{"compound": "BaYbHf2O6", "space_group": "Pmc21", "method": "HSE06", "net spin moment [μ_B/atom]": 0.00}
{"compound": "Li2LaBO4", "space_group": "I-42m", "method": "HSE06", "calculated bandgap energy [eV]": 6.03}
{"compound": "BiPdO2Br", "space_group": "Cmcm", "method": "r2SCAN+rVV10", "atomic volume [A^3/atom]": 18.2}
{"compound": "monoclinic CuICl", "space_group": "P2_1/c", "method": "r2SCAN+rVV10", "maximum atomic magnetic moment μ_max [μ_B]": 0.44, "magnetization [T]": 0.00, "energetic preference for ferromagnetism over the lowest-lying alternative ordering [meV per magnetic atom]": -30}
{"compound": "trigonal ZnCo2Se4", "space_group": "P-3m1", "method": "r2SCAN", "atomic volume [A^3/atom]": 20.1}
{"compound": "EuGd2Se4", "space_group": "I-42d", "method": "PBE", "crystal density [g/cm³]": 7.40, "E_hull (compound itself excluded from the hull) [meV per atom]": -4, "crystal binding energy relative to isolated atoms [eV/atom]": 4.77}
{"compound": "cubic La4Mn3I", "space_group": "Im-3m", "method": "PBE", "crystal density [g/cm³]": 6.41, "crystal binding energy relative to isolated atoms [eV/atom]": 3.60, "DOS(E_F) [per eV per atom]": 1.61}
{"compound": "trigonal Be2As2O7", "space_group": "P-31m", "method": "r2SCAN+rVV10", "shear modulus [GPa]": 60, "modulus of elasticity in tension [GPa]": 155}
{"compound": "Sr2Ta2O7", "space_group": "Cmcm", "method": "HSE06", "net spin moment [μ_B/atom]": 0.00}
{"compound": "KPtAs", "space_group": "P21/c", "method": "r2SCAN", "formation enthalpy [eV/atom]": -0.65}
{"compound": "triclinic Fe3(HPO4)2(OH)5·H2O", "space_group": "P1", "method": "r2SCAN+rVV10", "calculated E_g (direct) [eV]": 1.47}
{"compound": "hexagonal K3Bi", "space_group": "P6_3/m", "method": "r2SCAN+rVV10", "crystal density [g/cm³]": 2.60, "E_hull (compound itself excluded from the hull) [meV per atom]": 60, "DOS(E_F) [per eV per atom]": 0.07, "experiment": "K3Bi (hexagonal, P63/mmc): density = 2.98 g/cm³ (calculated (X-ray) density)"}
{"compound": "rhombohedral Sr2AsI", "space_group": "R-3m", "method": "HSE06", "calculated E_g (direct) [eV]": 2.34}
{"compound": "monoclinic W2MoIr6Zn", "space_group": "Pm", "system": "spin polarization neglected", "method": "r2SCAN", "shear modulus [GPa]": 136, "modulus of elasticity in tension [GPa]": 357}
{"compound": "K2BaCoO4", "space_group": "I-42m", "method": "r2SCAN+U", "atomic volume [A^3/atom]": 18.2}
{"compound": "tetragonal Li4YNiSi3", "space_group": "P4/nmm", "method": "PBE", "atomic volume [A^3/atom]": 15.6}
{"compound": "tetragonal Ba2TaO3N", "space_group": "I4mm", "method": "DD-r2SCANH with spin-orbit coupling", "calculated bandgap energy [eV]": 2.92}
{"compound": "tetragonal CaPtSi3", "space_group": "I4mm", "method": "r2SCAN", "crystal density [g/cm³]": 6.03, "E_hull (compound itself excluded from the hull) [meV per atom]": 12, "crystal binding energy relative to isolated atoms [eV/atom]": 5.04, "DOS(E_F) [per eV per atom]": 0.27}
{"compound": "orthorhombic K3VO4", "space_group": "Pnma", "system": "spin polarization neglected", "method": "r2SCAN+U", "formation enthalpy [eV/atom]": -2.32}
{"compound": "α-cristobalite SiO2", "space_group": "P41212", "method": "HSE06", "calculated bandgap energy [eV]": 7.51, "experiment": "SiO2 (amorphous, fused silica): band gap = 8.9 eV"}
{"compound": "triclinic FeV2O5", "space_group": "P1", "method": "r2SCAN+U", "crystal density [g/cm³]": 4.87}
{"compound": "TlAuS2", "space_group": "P4/mbm", "method": "TASK", "calculated offset of the lowest direct gap above the band gap from the TASK meta-GGA [eV]": 0.74}
{"compound": "RhAsS", "space_group": "P213", "method": "HSE06", "calculated bandgap energy [eV]": 1.96, "experiment": "RhAsS (phase not stated): band gap = 1.2 eV"}
{"compound": "NaMoOF2", "space_group": "C2/c", "method": "r2SCAN", "crystal density [g/cm³]": 4.59, "crystal binding energy relative to isolated atoms [eV/atom]": 4.53}